{"formula": "Zr4Co2In3Ga2", "sg": "No. 10", "xc": "DFT (r2SCAN)", "bulk resistivity times mean free path along the axis where the product is largest [×10⁻¹⁶ Ω m²]": 64.2}
{"formula": "Mg3ZnIn2", "sg": "Ibam", "xc": "DFT (r2SCAN)", "bulk resistivity times mean free path along the axis where the product is largest [×10⁻¹⁶ Ω m²]": 19.7}
{"formula": "Ni3Pt", "sg": "No. 62", "xc": "DFT (r2SCAN)", "bulk resistivity times mean free path along the axis where the product is largest [×10⁻¹⁶ Ω m²]": 12.2, "degree of spin polarization of the current [%]": 41}
{"formula": "Y6Bi5Se", "sg": "C2/m", "xc": "r2SCAN+rVV10", "bulk resistivity times mean free path along the axis where the product is largest [×10⁻¹⁶ Ω m²]": 42.4}